B3LYP-D4/C-PCM gives the second transition state in the aqueous cleavage of the Si-B bond of SiH2(OH)-BH3⁻ (a cluster model of boron-doped silicon) by acid hydrolysis with H3O⁺ (3 further explicit waters, etchant at 1 mol/L, direct path with no adduct; at this point: Si-O forms and Si-B breaks) a Si-B distance (bond to the leaving group) of 2.405 Å, a magnitude of the imaginary frequency of 85 cm-1, a Si-O distance (forming bond) of 2.550 Å and an angle between the forming bond and the bond to the leaving group of 155 degrees.